{"formula": "Si(OH)3-N(SiH3)2 + NH4⁺/HF2⁻ reaction in water (Si–N cleavage, silicon nitride cluster model)", "case": "3 further explicit waters, etchant at 1 mol/L, its parts already together, an alternative to the lowest path found, associative path", "xc": "LC-ωPBE-D3(BJ)/SMD//B3LYP-D4", "remark": "this method missed its lab check; ωB97M-V's Si-N barriers are far below those from measured etch rates", "effective activation Gibbs energy at 25 °C (maximum rise above the lowest preceding minimum, reactants included) [kJ/mol]": 74.9}
{"formula": "gas-phase reaction SiCl3OCH(CH2N(CH3)2)(CH3) → CH3N(CH2)CH3 + SiCl3OCHCH3", "xc": "r2SCAN-D4//PBE0-D3(BJ)", "remark": "not checked against measurements", "reaction enthalpy at 298 K [kJ/mol]": 303.2}
{"formula": "aluminum nitride", "sg": "P6_3mc", "case": "ordered Sb-for-N substitution (1 per 8 N sites), wurtzite structure, neutral Al8N7Sb cell of symmetry P3m1, in tension along [0001], other stresses relaxed", "xc": "r2SCAN", "ΔV/V0 at 10% tensile strain [%]": 6.7}
{"formula": "Mg in place of one Si atom in the top plane of the Si-terminated MnP-type RhSi(011) surface", "case": "axes b < a < c", "xc": "RPBE on rescaled rev-vdW-DF2 geometries", "remark": "the same calculation in rev-vdW-DF2 missed its lab check on pure metals", "energy to replace one silicon atom with magnesium using the elemental solids as reservoirs [eV]": 0.49, "solute segregation energy (zero at the corresponding site 4.2 Å deep, negative where this site is more stable) [eV]": -1.03}